Computed values

* TaNbMo₂C₄ (Cm, No. 8): PET-OMAD-S (machine-learned potential) formation energy referenced to the Fmm2 phases of Ta₃NbC₄ and NbMo₃C₄ -26.92 meV/atom